First-principles data

Sn–O bond cleavage in Sn(OH)3-OSn(OH)3 (SnO2 cluster model) by two HF molecules in aqueous solution, 1 M pre-complexed etchant, +3 explicit H2O, new metal-ligand bond forms first by ωB97M-V/C-PCM//B3LYP-D4 (remark: this method missed its lab check; the change with temperature is unreliable; the metal has fewer neighbors than in many solids, so may react far more easily than its film; the metal may hold too few waters; ωB97M-V's barriers on metals are below measured ones; forms with a further bridge, which can be much lower, were left out) => log10 of the reaction rate per bond in 1/s from the Eyring equation at 80 °C with the preassociated etchant complex at 1 M 1.7
the gas-phase ion-pair formation e⁻ + AlMe2(CF3) → AlMe(CF3)⁺ (rearranged) + CH3⁻ + e⁻ by CCSD(T)//ωB97X-D3(BJ) (remark: not checked against measurements) => thermochemical reaction threshold ΔE(0 K) 9.28 eV
Si dangling bond (three C back bonds) near the interface of SiO2 with the polar faces of 4H-SiC, 0.8 Å into the 4H-SiC from interface 1, the Si face, (0001), of 4H-SiC against SiO2, total charge 0, reaction: Si-Cl + H2O → Si-OH + HCl by r2SCAN+rVV10 + transition-state theory with a kT/h prefactor (remark: one path at one site in one model; an end point may not be fully relaxed; the path dips below its end; not checked against measurements) => log10 kr (s⁻¹, ZPE-corrected, T = 125 °C) -10.8, log10 kr (s⁻¹, ZPE-corrected, T = 400 °C) -0.9
amorphous Si3N4 surface with 4.3 NH2 nm⁻² and 4.3 NH nm⁻², reaction N-H* + Ru(PhEt)(Et-chd) → N-Ru(Et-chd)(PhEt·H)* (Ru(PhEt)(Et-chd) = (1-ethyl-1,4-cyclohexadiene)(ethylbenzene)ruthenium) at a full inhibitor layer of acetic acid (bound by AcOH + NH2* → C2H3O2* + NH3; 4.3 per nm²), less one molecule per cell,, 1.16 nm² supercell, gas pressure 10 Pa by transition-state theory on rev-vdW-DF2//r2SCAN+rVV10 (remark: not checked against measurements; a spectator ligand has slipped on or left its metal; an unconfirmed saddle; crowded by its periodic images; its edge-sharing tetrahedra may be unusually reactive; one patch of a glass that a learned potential made; the product can fall back, so it assumes a further step that takes 1 s; the slab has a lower form; with estimated vibrations) => common logarithm of the net per-site reaction rate in s⁻¹ at 150 °C, competition from other reactions ignored -28.2, common logarithm of the net per-site reaction rate in s⁻¹ at 250 °C, competition from other reactions ignored -25.8, common logarithm of the net per-site reaction rate in s⁻¹ at 350 °C, competition from other reactions ignored -24.2